Calculated properties

| crystal | symmetry | case | method | electron effective mass m* [m_0] | expt. |
|---|---|---|---|---|---|
| titania(B) | C2/m | - | PBEsol | 2.00 | TiO2 (anatase, I41/amd): electron mass = 1 m_e (single crystal) |
| InGaAl2O6 | R3 | - | optB88-vdW | 0.30 | - |
| Hf2ZrTiO8 | R3m | at p = 6 GPa | r2SCAN | 2.61 | - |
| Cd3ZnTe4 | Cm | - | LDA | 0.06 | - |